Calculated properties

[r²SCAN] CaBiSc2O6 in R3: net magnetization = 0.00 Bohr magnetons per atom
[r²SCAN] Sc6GaSi2 in Immm: net magnetization = 0.00 Bohr magnetons per atom
[r²SCAN] RaPu(PO4)2 in C2/c: net magnetization = 0.33 Bohr magnetons per atom
[r2SCAN+U] Li2Mn(SO4)2 in P21/c: net magnetization = 0.00 Bohr magnetons per atom
[r2SCAN+rVV10] C18H16CuNa2O16 in P-1: net magnetization = 0.02 Bohr magnetons per atom
[r2SCAN+rVV10] Fr4CrPo4 in I-42m: net magnetization = 0.00 Bohr magnetons per atom
[r2SCAN+U] CrPaZrO6 in P-31c: net magnetization = 0.33 Bohr magnetons per atom
[r2SCAN+rVV10] Sr2LaUS6 in P21/c: net magnetization = 0.00 Bohr magnetons per atom
[r²SCAN] WFeB3 in Cmcm: net magnetization = 0.00 Bohr magnetons per atom
[r²SCAN] AmPd2Au3 in P6/mmm: net magnetization = 0.00 Bohr magnetons per atom
[r²SCAN] PdIrSbO6 in P-31c: net magnetization = 0.00 Bohr magnetons per atom
[r²SCAN] EuSn(PO4)2 in C2/m: net magnetization = 0.58 Bohr magnetons per atom
[r2SCAN+rVV10] C18H12Cl2MnN6 in P-1: net magnetization = 0.00 Bohr magnetons per atom
[r²SCAN] Mg3ZrAg4 in P4/mmm: net magnetization = 0.10 Bohr magnetons per atom
[r²SCAN] Y5HfZn6 in Immm: net magnetization = 0.06 Bohr magnetons per atom
[r2SCAN+U+rVV10] Fe2AsI8 in Cm: net magnetization = 0.00 Bohr magnetons per atom
[r²SCAN] PbFCl-type GdOCl: net magnetization = 0.00 Bohr magnetons per atom
[r2SCAN+U] LiTl2V3F12 in R-3m: net magnetization = 0.33 Bohr magnetons per atom
[r²SCAN] ZrCo12B6 in R-3m: net magnetization = 0.49 Bohr magnetons per atom
[r²SCAN] ScMnIn5 in P4/mmm: net magnetization = 0.00 Bohr magnetons per atom
[r²SCAN] Cu2AsS4 in I-42m: net magnetization = 0.09 Bohr magnetons per atom
[r²SCAN] V2WZn in P4/mmm: net magnetization = 0.00 Bohr magnetons per atom
[r²SCAN] RbPuO4 in P21/c: net magnetization = 0.00 Bohr magnetons per atom
[r²SCAN] MgRuSbO6 in P42nm: net magnetization = 0.00 Bohr magnetons per atom